Calculated properties

1. RhH(CO)3 + CH3OH → RhH2(CH3O)(CO)3 (gas phase, oxidative addition): ωB97X-D3(BJ) q_Hirshfeld(Rh) in the product 0.30 e
2. baddeleyite-type hafnium(IV) oxide, zirconium–vacancy complex (Zr_{Hf}–V_{O}), charge +1, spin 1/2, on the O site with 3 Hf at a mean 2.08 Å, about C1 symmetry, nucleus: Hf with 6 O at 2.03 to 2.22 Å, 3.43 Å from the atom with the most spin: DD-PBE0 on HSE06 geometries Voronoi spin population of the atom 0.182 electrons
3. α-cristobalite SiO2(101) with 4.9 Q³ silanols/nm², N atom (in C16H41N4Nb; bonded to H, 2 C and Nb; donating an H bond to O; N-C 1.48 to 1.50 Å, N-Nb 2.29 Å) of reacted Nb(NtBu)(NEt2)3 (turned into C16H41N4Nb (with H2 from the slab, on O)), coverage 0.61 per nm²: r2SCAN ΔSCF on r2SCAN+rVV10 geometries (remark: not checked against measurements; other products may be lower) core-level N 1s binding-energy shift (relative to N bonded to 2 C and Nb in gaseous Nb(NtBu)(NEt2)3, a mean over 3 such atoms) 2.09 eV, initial-state part of the N 1s shift (relative to N bonded to 2 C and Nb in gaseous Nb(NtBu)(NEt2)3, a mean over 3 such atoms) 2.18 eV, final-state (screening) part of the N 1s shift (relative to N bonded to 2 C and Nb in gaseous Nb(NtBu)(NEt2)3, a mean over 3 such atoms) -0.09 eV
4. amorphous InGaO_x (In/Ga = 1/2), O atom (bonded to 1 In and 2 Ga; 2.97 Å from the defect) at an O vacancy holding one H (charge -1; as H on metal; the missing O was bonded to 2 In and 1 Ga; nearest metals In at 1.6 Å, Ga at 1.8 Å, In at 2.5 Å, Ga at 3.1 Å and Ga at 3.3 Å): DFT (r2SCAN) (remark: such values missed their lab check; a learned potential made the glass; metals trap two of the electrons, and in HSE06 such forms are almost never as stable as charge +1) C_Q(¹⁷O) 5.32 MHz, electric-field-gradient (EFG) asymmetry η 0.40
5. diamond cubic elemental silicon (Fd-3m, no. 227), platinum–sulfur complex (Pt_{Si}–S_{Si}), net spin 1 μB at charge -1 and 0 μB at charge -2, in a metastable form at charge -1: HISS (remark: it has rearranged away from the named sites; one charge is never the lowest (negative U); this method missed its lab check) (2-/1-) double acceptor level above the valence band 0.53 eV, (2-/1-) double acceptor level below the conduction band 0.89 eV
6. corundum (aluminum(III) oxide), beryllium replacing aluminum (Be_{Al}), charge +1, spin 1, about C1 symmetry, nucleus: Be with 3 O at 1.58 to 1.60 Å, part of the defect, 2.8 Å from the atom with the most spin: DD-PBE0 on HSE06 geometries isotropic part of the beryllium-9 hyperfine coupling tensor 0.27 MHz, dipolar hyperfine coupling constant T of ⁹Be (A∥ = a_iso + 2T) -0.26 MHz, beryllium-9 nuclear quadrupole coupling constant (NQCC) 2.14 MHz, Voronoi spin population of the atom -0.003 electrons
7. non-crystalline In2O3, In atom (bonded to 5 O; 3.03 Å from the defect) at an O vacancy (charge +2; the missing O was bonded to 3 In; nearest metals In at 2.3 Å, In at 2.3 Å, In at 2.6 Å, In at 3.0 Å and In at 3.5 Å): DFT (r2SCAN) (remark: such values missed their lab check, which had only other elements; a learned potential made the glass; includes a lasting rearrangement of the glass) C_Q(¹¹⁵In) 200 MHz, electric-field-gradient (EFG) asymmetry η 0.09
8. single Bi adatom at a close-packed step of Au(100): transition-state theory on RPBE with r2SCAN+rVV10's prefactor (remark: the same calculation in r2SCAN+rVV10 missed its lab check on barriers) single-path rate of adatom descent at the step via the hopping mechanism at 25 °C 0.00010 s⁻¹, single-path rate of adatom descent at the step via the hopping mechanism at 100 °C 0.19 s⁻¹, single-path rate of adatom descent at the step via the hopping mechanism at 250 °C 970 s⁻¹, single-path rate of adatom descent at the step via the hopping mechanism at 400 °C 110000 s⁻¹
9. reaction Rh(EtCp)(chd)* + O* → Rh(chd)* + cyclo[C(CH2CH3)CH(O)CHCHCH]* on Rh(100), chd: 1,3-cyclohexadiene: RPBE//rev-vdW-DF2 (remark: this method puts whole depositions too far uphill) ΔE of reaction with adsorbates at infinite separation -1.18 eV
10. 4H-carborundum (P6_3mc, no. 186), nitrogen–vacancy complex (N_{C}–V_{C}), on the hexagonal site of C and the quasi-cubic site of C, net spin 0 μB at charge +1 and 1 μB at charge 0, in a metastable form at charge 0: hybrid DFT (HSE06) (0/1+) donor level above the valence band 2.21 eV, (0/1+) donor level below the conduction band 0.93 eV
11. amorphous InGaZnO_x (In/Ga/Zn molar ratio 1/2/1), O atom (bonded to 1 Ga and 2 Zn; 3.99 Å from the defect) at an O vacancy (charge 0; the missing O was bonded to 1 In, 1 Ga and 1 Zn; nearest metals Ga at 1.6 Å, Zn at 1.8 Å, In at 2.5 Å, Zn at 3.2 Å and Ga at 3.3 Å): HSE06 on r2SCAN geometries (remark: such values missed their lab check; a learned potential made the glass) C_Q(¹⁷O) 5.45 MHz
12. zircon (ZrSiO4), cerium replacing silicon (Ce_{Si}): DD-RSH-CAM d_min(Ce–O), q = +2 1.98 Å, magnitude of the Ce displacement from its lattice site for defect charge +2 0.58 Å, d_min(Ce–O), q = +1 1.99 Å, magnitude of the Ce displacement from its lattice site for defect charge +1 0.52 Å, d_min(Ce–O), q = 0 1.98 Å, magnitude of the Ce displacement from its lattice site for defect charge 0 0.54 Å
13. HCHO adsorbed on Ru(0001) precovered with 11.8 O per nm², 1.02 nm² cell: rev-vdW-DF2 smallest bond length between C of the adsorbate and Ru of the surface 2.13 Å, smallest bond length between O of the adsorbate and Ru of the surface 2.11 Å, d_C–H of the adsorbed species 1.10 Å, d_C–O of the adsorbed species 1.39 Å
14. ZnInGaO4 (IGZO) (R3m, no. 160), boron replacing indium (B_{In}), ordered model, charge +3, 1 unpaired electron, B relaxed off the site, no free-carrier scattering, 1e20 defects/cm³, averaged over directions: PBEsol (partly with r2SCAN force constants) + T-matrix and Boltzmann transport (remark: the same calculation in r2SCAN missed its lab check on dopants that give free carriers; the defect's scattering is probably a little low; leaves out scattering by the defect's spin or reorientation; the real, disordered material conducts heat much less well; probably a little high, from the phonon mesh) decrease in the lattice contribution to the thermal conductivity at room temperature 38 %, added lattice thermal resistivity Δ(1/κ_L) at room temperature 27 m K/kW
15. Ir (iridium) (Fm-3m, no. 225), Cd solute: RPBE on r2SCAN geometries (remark: the same calculation in r2SCAN missed its lab check on differences between solutes) equilibrium activation energy for diffusion by the vacancy mechanism, relative to its most stable site 3.62 eV
16. rearranged bare β-Si3N4(0001) after HF adsorption to a coverage of 9.3 nm⁻², 1.50 nm² cell: HSE06//r2SCAN+rVV10 (remark: a rebuilt layer, which a real surface needn't reach) valence band edge of the top half of the slab, referenced to the vacuum level -6.28 eV, CBM of the slab's upper half vs. vacuum -0.88 eV